* TlCuZrS3 in Cmcm: r2SCAN average on-site force constant of Tl 21 N/m, average on-site force constant of Cu 79 N/m, average on-site force constant of Zr 142 N/m, average on-site force constant of S 119 N/m
* AgCu2SbSe4 in I-42m: r2SCAN average on-site force constant of Ag 47 N/m, average on-site force constant of Cu 60 N/m, average on-site force constant of Sb 172 N/m, average on-site force constant of Se 109 N/m
* Ba6SnNb4O18 in R-3m: r2SCAN average on-site force constant of Ba 108 N/m, average on-site force constant of Sn 389 N/m, average on-site force constant of Nb 516 N/m, average on-site force constant of O 182 N/m
* silver magnesium indium sulfide AgMg₂InS₄ in I4̄2m: r2SCAN average on-site force constant of Ag 44 N/m, average on-site force constant of Mg 108 N/m, average on-site force constant of In 168 N/m, average on-site force constant of S 130 N/m